Simulation summary

[MS2] SnGe (Fmmm), (100) facet, 11.0 Å film (remark: doubtful: it includes the strain energy of another functional's geometry): specific surface energy = 0.60 J m⁻²